Simulation summary

Li$_3$Ag$_3$Sn$_2$ (R3m) was studied in r2SCAN meta-GGA, where its shear modulus equals 19 GPa and its Young's modulus equals 51 GPa.

Within DD-RSH-CAM with spin-orbit coupling, Sr$_3$CaHf$_4$O$_{12}$ (Pm) is found to have a theoretical excess of the least direct gap over the band gap by DD-RSH-CAM of 0.00 eV.